{"formula": "thermal ALD of Ir on Ir(211) from Ir(CH2CHCH2)(CO)3, then O2, then H2", "case": "doses: 10 Pa for 2 s then 100 Pa for 10 s then 100 Pa for 10 s, with 5 s purges", "xc": "a mean-field microkinetic model on rev-vdW-DF2 (worse than guessing on published processes)", "remark": "this model missed its lab check; every site acts as a step edge in the model; the precursor already loosens a ligand as it lands; the model has no sink for the precursor's carbon, so any that stays limits growth; by-products leave only because the model's crowding weakens their binding; unlimited, CVD-like growth from an endless supply of gas, with solid C favoured; the outcome rests on a by-product's vapour pressure, which is very unsure", "net growth per cycle of iridium at a deposition temperature of 400 °C [atoms/nm²]": 180}